Computed values

formula & symmetry & theory & result \\
\hline
Mg4SSe2Te & Aem2 & hybrid DFT (HSE06) & formation energy -1.33 eV per atom \\
FeN$_3$O$_3$Br & P6$_3$mc, #186 & rVV10 & volume 17.3 Å³ per atom \\